Calculated properties

Q: What does r2SCAN give for Ga<sub>3</sub>Pt<sub>4</sub>Ba<sub>2</sub>Ge (space group P-4m2)?
A: The magnitude of C<sub>Q</sub>(Ge) is 24.9 MHz and the highest pure quadrupole resonance frequency of germanium is 4.15 MHz.

Task: estimate the r2SCAN result for AgTe2O6 (space group P-31m).
Answer: magnitude of C<sub>Q</sub>(O) 7.99 MHz and highest pure quadrupole resonance frequency of oxygen 2.21 MHz

Task: estimate the r2SCAN result for LaPt3As (space group P4/nmm).
Answer: magnitude of C<sub>Q</sub>(As) 17.0 MHz and highest pure quadrupole resonance frequency of arsenic 8.52 MHz

Q: What does r2SCAN+rVV10 give for InMnBa<sub>2</sub>S<sub>5</sub> (space group Cmc2<sub>1</sub>)?
A: The magnitude of C<sub>Q</sub>(In) is 115 MHz and the highest pure quadrupole resonance frequency of indium is 18.2 MHz.

Task: estimate the r2SCAN+rVV10 result for C<sub>24</sub>H<sub>27</sub>N<sub>3</sub>O<sub>8</sub>SZn (space group P1).
Answer: magnitude of C<sub>Q</sub>(S) 6.18 MHz and highest pure quadrupole resonance frequency of sulfur 3.10 MHz

Task: estimate the r2SCAN+U+rVV10 result for MnCuRb<sub>2</sub>Cl<sub>5</sub> (space group Cmc2<sub>1</sub>).
Answer: magnitude of C<sub>Q</sub>(Mn) 21.8 MHz and highest pure quadrupole resonance frequency of manganese 5.91 MHz

Task: estimate the r2SCAN+U result for InCrSbO6 (space group P42nm).
Answer: magnitude of C<sub>Q</sub>(Cr) 33.7 MHz, highest pure quadrupole resonance frequency of chromium 17.1 MHz, EFG V<sub>zz</sub> (Sb) 4.91 ×10²¹ V/m², (V<sub>xx</sub> − V<sub>yy</sub>)/V<sub>zz</sub> at the Sb site 0.20, magnitude of C<sub>Q</sub>(Sb) 64.4 MHz and highest pure quadrupole resonance frequency of antimony 19.2 MHz

Task: estimate the r2SCAN result for VPaLiO<sub>5</sub> (space group C2/c).
Answer: magnitude of C<sub>Q</sub>(V) 9.83 MHz and highest pure quadrupole resonance frequency of vanadium 2.10 MHz